According to DFT-r2SCAN, S in an interstitial position in zirconium nitride Zr6N5 (C2/m, monoclinic) has an Eb of one added S atom of 1.24 eV, a partial atomic volume of a single added S atom of 11.8 Å3 and a change in total magnetic moment of the cell on adding one S atom of 0.00 μ_B.

At the DFT-r2SCAN level, interstitial S in Zr2TiC2 (C2/m) (remark: with one C atom pushed out of its site, with the framework broken) shows an Eb of one added S atom of 2.83 eV.

According to DFT-r2SCAN, interstitial S in Pd5B (P21/c) has an Eb of one added S atom of -0.98 eV, a partial atomic volume of a single added S atom of 19.9 Å3 and a change in total magnetic moment of the cell on adding one S atom of 0.00 μ_B.

At the DFT-r2SCAN level, S in an interstitial position in C49 titanium disilicide (Cmcm, orthorhombic) (remark: with the framework broken) shows an Eb of one added S atom of -4.57 eV.

According to DFT-r2SCAN, interstitial S in V4C3 (Cmmm) has an Eb of one added S atom of -0.78 eV, a partial atomic volume of a single added S atom of 14.3 Å3 and a change in total magnetic moment of the cell on adding one S atom of 0.00 μ_B.

According to DFT-r2SCAN, S in an interstitial position in low tridymite (silicon dioxide) (Cc, monoclinic) (remark: with the framework broken) has an Eb of one added S atom of -2.74 eV.